First-principles data

Q: What does r2SCAN give for Cs2RbKCl4 (P2/m)?
A: The heat of formation is -2.23 eV per atom.